Computed values

compound & symmetry & case & functional & remark & result \\
\hline
molybdenum & Im-3m & strained along the (100) plane normal, no lateral cell relaxation & r2SCAN meta-GGA & past the first instability in r2SCAN & true stress σ at a tensile strain of 12% 39.2 GPa; true stress σ at a tensile strain of 15% 43.5 GPa; true stress σ at a tensile strain of 18% 45.7 GPa; true stress σ at a tensile strain of 21% 47.0 GPa; true stress σ at a tensile strain of 24% 47.7 GPa; true stress σ at a tensile strain of 27% 47.7 GPa \\
bare Ir(111) & - & surface Ir atom (bonded to 9 Ir, and to Ga of the adsorbate; level with the adsorbate-free surface's top heavy atom; one of 2 alike) beside reacted GaCl3 (split into Cl2Ga (on Ir) and Cl (on Ir)), coverage 0.98 per nm² & r2SCAN on r2SCAN+rVV10 geometries & other products may be lower & Bader atomic charge q(Ir) in the electronic ground state -0.23 e; final-state Bader charge of Ir, including the core-hole charge -0.37 e; initial-state ΔBE(Ir 4f7/2) range across like atoms (max − min) 0.07 eV \\
rearranged form of amorphous Si3N4 with NH2 and NH & - & one impact of a neutral 25 eV Ar atom, incident along the normal, aimed at a point 0.1 Å from the highest Si atom, on a line that passes 0.60 Å from H 0.7 Å above the top and 0.66 Å from N at the top, slab at 0 K, depths below the host's highest atom, negative above it & r2SCAN molecular dynamics & one trajectory, not a mean; a learned potential made the glass & projectile depth after 1.2 fs -3.65 angstrom; projectile depth after 7.1 fs -3.00 angstrom; projectile depth after 13 fs -2.35 angstrom; projectile depth after 19 fs -1.74 angstrom; projectile depth after 24.1 fs -1.30 angstrom; projectile depth after 26.5 fs -1.12 angstrom \\
amorphous form of Ga₂O₃ & - & O atom (bonded to 3 Ga; 2.45 Å from the defect) at an O vacancy (charge 0; the missing O was bonded to 4 Ga; nearest metals Ga at 1.5 Å, Ga at 1.8 Å, Ga at 2.3 Å, Ga at 2.3 Å and Ga at 3.4 Å) & HSE06 on r2SCAN geometries & such values missed their lab check; a learned potential made the glass & NQCC C_Q for ¹⁷O 4.46 MHz \\
gas-phase ion-pair formation e⁻ + Zr(NCO)(OMe)3 → Zr(OMe)3⁺ + NCO⁻ + e⁻ & - & - & B2GP-PLYP-D3(BJ)//ωB97X-D3(BJ) & not checked against measurements & reaction threshold energy from thermochemistry at 0 K 7.64 eV \\
alpha-aluminium oxide & - & antimony on the aluminum site (SbAl), charge state -1, total spin 1/2, approximate point group C3 & DD-PBE0 on HSE06 geometries & - & integrated spin density summed over all Al sites 0.04 electrons; integrated spin density summed over all O sites 0.42 electrons; integrated spin density summed over all Sb sites 0.54 electrons \\
the gas-phase dissociative electron attachment e⁻ + RhS → Rh⁻ + S & - & - & ωB97M-V//ωB97X-D3(BJ) & not checked against measurements; an atom's spin-orbit lowering may be too small & reaction threshold energy from thermochemistry at 0 K 2.56 eV \\
CH₃CO adsorbed on Si-terminated IrSi(011) (axes b < a < c) & - & - & r2SCAN+rVV10//rev-vdW-DF2 & the same calculation in rev-vdW-DF2 missed its lab check & E_form (ref. CH₄(g), H₂O(g), H₂(g)) 1.19 eV \\
gaseous Ge(NEtMe)2 & - & - & ωB97M-V//PBE0-D3(BJ) & - & ground-state spin multiplicity (2S+1) 1 \\
BaIn₂ & Imma & structure optimized with r2SCAN, axes chosen so that c > b > a & HSE06 hybrid DFT & - & mean Fermi velocity vF 6.41 ×10⁵ m/s \\
hydroxylated monoclinic HfO₂(-111) surface (2.3 terminal OH/nm², 2.3 bridging OH/nm²) & - & surface O atom (bonded to 2 Hf, and to Hf of the adsorbate; 0.6 Å below the adsorbate-free surface's top heavy atom) beside the adsorbed product of the step O-H* + HfBr4 → O-HfBr3* + HBr, adsorbate coverage of 0.76 per nm² & HSE06 ΔSCF on r2SCAN+rVV10 geometries & its lab check passed, but had no case like this; the product may have lower forms & O 1s XPS binding energy referred to the vacuum level of the surface before adsorption and calibrated to a single measured peak 535.07 eV; O 1s CLS relative to the substrate component -0.13 eV \\
gas-phase reaction La(iPr-fmd)3 → La(iPr-fmd)2 + iPr-fmd & - & iPr-fmd: N,N'-diisopropylformamidinato & PBE0-D3(BJ) & - & La-L bond length in the reactant (L = leaving ligand, bound through N) 2.512 angstrom; total Wiberg-Mayer bond order to the dissociating ligand 0.90; QTAIM charge of the leaving ligand in the reactant -0.73 e; electronic dissociation energy to frozen fragments 494 kJ mol⁻¹ \\
Cl-adsorbed Pt(110) (θ = 13.8 Cl/nm², initially adsorbate-free surface) & - & reaction Cl(g) → Cl(surface), cell area 0.87 nm² & RPBE//r2SCAN+rVV10 & r2SCAN+rVV10 missed its lab check; a rebuilt layer, which a real surface needn't reach; its electronic state is in doubt; r2SCAN+rVV10's magnetism here may be an artefact & mean energy of reaction for building up this coverage from zero -2.11 eV \\
amorphous In-Ga-Zn-O (In:Ga:Zn = 4:1:1) & - & O atom (bonded to 2 In and 1 Ga at 1.84 to 2.18 Å), quenched, defect-free, sample ID 3 & r2SCAN with semicore states & such values missed their lab check; a learned potential made the glass & NQCC C_Q for ¹⁷O 6.27 MHz \\
diamond cubic elemental silicon & Fd-3m & silicon self-interstitial (Siᵢ), charge +1, spin 1/2, about C3v symmetry, nucleus: Si with 4 Si at 2.35 to 2.39 Å, 5.19 Å from the atom with the most spin & r2SCAN on HSE06 geometries & this charge is never the stable one & Voronoi spin population of the atom 0.017 electrons \\
wurtzite Al₀.₇₅Sc₀.₂₅N carrying Be on the cation sublattice at 4.17% site occupancy and O on the anion sublattice at 4.17% site occupancy & - & stress-free, single Al₃₄Sc₁₂Be₂N₄₆O₂ special quasirandom structure, lowest-barrier path found without constraints for polarization reversal in 48 formula units & DFT (PBEsol) & not checked against measurements & activation barrier for ferroelectric switching 61.9 meV per formula unit \\
clean Rh(111) surface & - & C atom (in CH3; bonded to 3 H, and to 3 Rh of the surface) of reacted ZnMe2 (split into CH3Zn (on Rh) and CH3 (on Rh)), adsorbate coverage of 1.01 per nm² & r2SCAN on r2SCAN+rVV10 geometries & other products may be lower & Bader atomic charge q(C) in the electronic ground state -0.36 e; final-state Bader charge of C, including the core-hole charge -1.16 e; Bader electrons gained by the adsorbate upon core-hole creation (overestimates the charge transfer) 0.74 \\
Cl interstitial in amorphous InGaZnO₄ & - & site where the -1 charge state is a chloride anion, Cl coordinated to one Zn at 2.42 Å and two In at 2.95 and 2.96 Å, EF at the conduction band edge, with respect to 1/2 Cl₂ & HSE06 (relaxed in HSE06) & a learned potential made the glass; not checked against measurements; one site in one model & charged-state formation energy (q = -1) -0.22 eV \\
an isolated pair of neutral N and Ca atoms & - & lowest electronic state found, relative to the separate atoms & scalar-relativistic CCSD(T) & not checked against measurements & E_int at R = 0.1 Å 10343.9 eV; E_int at R = 0.125 Å 7268.1 eV; E_int at R = 0.15 Å 5367.6 eV; E_int at R = 0.2 Å 3178.2 eV; E_int at R = 0.25 Å 2003.2 eV; E_int at R = 0.3 Å 1327.7 eV \\
amorphous SiO2 with 4.1 OH per nm² & - & inhibitor layer of butanethiol (bound by BuSH + OH* → C4H9S* + H2O), 1.45 nm² cell & optB88-vdW//r2SCAN+rVV10 & r2SCAN+rVV10 missed its lab check on layers' densities and losses; one patch of a glass that a learned potential made; the full layer is unfavourable at 200 °C and 100 Pa; the slab has a lower form; this layer may not form & reaction energy per molecule for raising the grafting density from 2.8 to 3.4 nm⁻² 0.49 eV; reaction energy per molecule for raising the grafting density from 3.4 to 4.1 nm⁻² 0.95 eV \\
interstitial H near the interface of pseudomorphic Al0.25Ga0.75N on GaN(0001) & - & 0.1 Å into the Al0.25Ga0.75N from interface 2, the N face, (000-1), of GaN against Al0.25Ga0.75N, bonded to 1 Ga + 1 N at charge +1, bonded to 1 Al + 2 Ga at charge -1, Fermi level at the VBM of GaN, against H2 molecules & r2SCAN meta-GGA & one site in one model; its depth differs with its charge; not checked against measurements & ΔHf (q = +1) -0.03 eV \\
polar Pca2₁ Hf₀.₅Zr₀.₅O₂ containing Al on 6.25% of cation sites together with compensating O-site vacancies on 1.56% of O sites & - & in-plane cell vectors of the polar phase's (001) plane scaled by +3% biaxial strain, own orientation of lowest energy, one special quasi-random Hf₁₅Zr₁₅Al₂O₆₃ cell & r2SCAN meta-GGA & not checked against measurements & total energy minus that of the monoclinic film 77.8 meV per formula unit \\
outdiffusion of atomic carbon at the cobalt/silicon-terminated CoSi(100) surface & - & carbon at 1.3 atoms per nm², moving from its lowest energy minimum at depths of 2.15 to 4.3 Å to its lowest at depths up to 2.15 Å & rev-vdW-DF2 & not checked against measurements & Ea (overall, without ZPE) 0.41 eV; zero-point energy correction to the barrier -0.05 eV; preexponential factor A at 300 °C 1.1e+13 s⁻¹ \\
the gas-phase dissociative electron attachment e⁻ + Mo(EtCp)(CO)(NO) → Mo(EtCp)(CO) + NO⁻ & - & - & r2SCAN-D4//ωB97X-D3(BJ) & not checked against measurements & reaction threshold energy from thermochemistry at 0 K 3.44 eV \\